Computed values

compound & space group & system & method & softest optical mode frequency at q = 0 (negative if unstable) [cm^-1] \\
\hline
ScRuCo2C (scandium ruthenium cobalt carbide) & #123 & +2% (001) biaxial strain, out-of-plane dimension fixed & DFT (PBEsol) & 157.0 \\